Calculated properties

formula; space group; system; functional; remark; result
ZrSiO₄; P2₁; -; DFT-PBE; -; average nearest-neighbor distance at the 4-coordinate Zr site 2.030 Å
lanthanum yttrium oxide La₄Y₂O₉; R3; (0001)-plane biaxial strain: +1%, cell clamped out of plane; DFT-PBE; -; theoretical band gap 3.98 eV
Li7Ag2N3; R-3m; +1.8% shear strain between [1-100] and [0001]; mBJ; doubtful: the run may have ended in a false, metastable or unconverged electronic or spin state; theoretical minimum direct band gap 2.225 eV
Sn₂GePb; P3m1; -3% axial strain in the [0001] direction; rev-vdW-DF2; doubtful; energy difference ΔE with respect to the unstrained lattice 6.046 meV per atom